Computed values

Within HSE06 on r²SCAN geometries, a Ga atom (neighbours O at 1.83, 1.84 and 1.84 Å; H at 1.71 Å; nearest metal Ga at 3.06 Å; 1.71 Å from the defect) at an O vacancy holding two H (charge +2; as one H on metal and a hydroxyl; the missing O was bonded to 2 Ga and 1 Zn; nearest metals Ga at 1.8 Å, Ga at 1.9 Å, Zn at 2.5 Å, Zn at 3.9 Å and Ga at 3.9 Å) in amorphous InGaZnO4 (remark: such values missed their lab check; a learned potential made the glass) is found to have a C_Q(⁷¹Ga) of -18.1 MHz and a η (EFG) of 0.76.